Calculated properties

According to RPBE, tetragonal Ga₂Ta₃ (space group P4/mbm, tetragonal) has an electronic density of states near the Fermi level (within about 0.2 eV) of 0.308 states/eV per atom.
At the r2SCAN+rVV10 level, a 2D slab of monoclinic niobium oxydiiodide (space group C2, monoclinic) (3L) shows a cleaving energy of 0.27 J/m².
According to HSE06@PBE, the (111) surface of diamond cubic Si (space group Fd-3m) (9.4 Å film, hydrogen-capped) has a calculated direct band gap of 2.558 eV. In experiments on bulk Si (diamond, Fd-3m), the smallest direct gap is 3.4 eV (approximate).
According to HSE06@PBE, a neutral O vacancy (site 6 of 6) in Mg2CdZn3O6 (space group Cm) (24-atom cell) has a calculated largest eigenvalue gap in the neighborhood of the Fermi level of 1.429 eV and a calculated HOMO-LUMO energy gap ΔE_HL of 1.429 eV.
At the hybrid DFT (HSE06) level, the (11-20) surface of Zn2SSe (space group R3m) (7.8 Å film) shows a CBM depth below vacuum of 3.17 eV.
According to DFT (PBEsol), NaLaO2 (space group I41/amd) has a length of lattice vector a of 4.768 Å, a unit-cell parameter c of 11.36 Å, a mass per unit volume of 4.987 g/cm^3, an average nearest-neighbor distance of 2.417 Å and a minimum interatomic distance of 2.417 Å. Experimentally, it has a = 4.8, c = 11.29 Å (α-LiFeO2 type).
At the PET-OMat-S (machine-learned potential) level, the (100) surface of Ga3AsP2 (space group Cmc21) (11.6 Å film) shows a surface energy σ of 0.63 J/m².
At the SevenNet-l3i5 (machine-learned potential) level, orthorhombic Sr₅CdO₆ (space group Pmmm, orthorhombic) shows a modulus of rigidity (Hill average) of 48.90 GPa, a Young's modulus E in the Hill approximation of 123.4 GPa, a Voigt-Reuss-Hill Poisson ratio ν_VRH of 0.262, a polycrystalline P-wave velocity of 5.359 km s⁻¹, a transverse acoustic velocity v_T in polycrystalline form of 3.043 km s⁻¹ and a θ_D from elastic constants of 392.2 K.
At the DFT (PBE) level, the (110) surface of cubic hafnium orthosilicate (space group F4̄3m, cubic) (8.7 Å thick film) shows an average nearest-neighbor distance of 1.677 Å, a slab thickness between the outermost nuclei of 8.705 Å and a minimum interatomic distance of 1.548 Å.
At the DFT (PBEsol) level, the (112̄0) surface of rhombohedral GaInAsSb (space group R3m, rhombohedral) (4.4 Å thick film) shows a surface energy σ of 0.38 J/m².
According to DFT (PBEsol), the (001) surface of monoclinic YGaO₃ (space group C2/m, monoclinic) (18.1 Å thick film) has a valence band maximum below the vacuum level of 6.69 eV.
At the DFT (r2SCAN) level, a neutral Sn_Cd center in trigonal BaCdSnH₂ (space group P3m1, trigonal) (supercell size: 40 atoms, reference: pure elements) shows a ΔE_f of 0.95 eV.
At the PET-MAD-S 1.6 (machine-learned potential) level, monoclinic Si₄GeC (space group Pm, monoclinic) shows a mean atomic volume of 16.5 Å3/atom.
At the HSE06@PBE level, the (001) surface of rutile hafnium dioxide (8.0 Å thick film) shows a calculated bandgap energy of 4.79 eV. In experiments on bulk HfO2 (monoclinic, P21/c), the band gap is 5.7 eV.
At the DFT (PBEsol) level, hexagonal TiReSi (space group P6̄2m, hexagonal) shows an electronic density of states near the Fermi level (within about 0.2 eV) of 0.240 states/eV per atom.
According to SCAN, a Ni_Pd center in orthorhombic PtPdSi₂ (space group Pmn2₁, orthorhombic) (sublattice concentration 1/8) (remark: doubtful: it includes the strain energy of another functional's geometry) has a substitutional energy of 0.24 eV.
At the DFT (PBEsol) level, the (001) surface of tetragonal Li₂AgSn₂ (space group I4₁/amd, tetragonal) (5.0 Å thick film) shows a work function Φ of 3.42 eV.
According to DFT (PBE), a neutral P-on-Al antisite (next to 1 As and 3 P) in GaAl5AsP5 (space group Pmm2) (24-atom cell) has a mean outward NN displacement Δr around the defect of 0.029 Å and a largest host-atom relaxation distance of 0.055 Å.
At the DFT (PBE) level, a neutral V_Si center (site 1 of 2) in monoclinic Ge₃Si₃N₈ (space group C2, monoclinic) (supercell size: 28 atoms) (remark: doubtful) shows a highest spin moment of any atom of 0.461 μ_B.
According to DFT (PBE), orthorhombic SiGe (space group Pnma, orthorhombic) has a calculated largest eigenvalue gap in the neighborhood of the Fermi level of 0.268 eV and a calculated HOMO-LUMO energy gap ΔE_HL of 0.268 eV. Measurements on Si0.5Ge0.5 (alloy, amorphous) find an optical gap of 1.43 eV (film, hydrogenated a-Si,Ge:H, about 50 at.% Ge, magnetron sputtered, Tauc plot).
At the DFT (r2SCAN) level, the (110) surface of rutile germanium oxide (12.5 Å thick film) shows a valence band maximum below the vacuum level of 8.27 eV.
According to DFT (r2SCAN), a neutral V_F center (site 2 of 2) in orthorhombic rubidium fluoroborate (space group Cmcm, orthorhombic) (supercell size: 36 atoms) has a calculated largest eigenvalue gap in the neighborhood of the Fermi level of 5.306 eV and a calculated HOMO-LUMO energy gap ΔE_HL of 2.342 eV.
According to SCAN, a neutral V_S center (site 3 of 6) in trigonal TiSnTaS₆ (space group P3m1, trigonal) (supercell size: 36 atoms) has an electronic density of states near the Fermi level (within about 0.4 eV) of 0.258 states/eV per atom.
At the DFT (r2SCAN) level, the (0001) surface of hexagonal lutetium(III) oxide (11.5 Å thick film) shows a CBM depth below vacuum of 2.43 eV. When Lu2O3 (Ia-3) is measured, the electron affinity is 2 eV.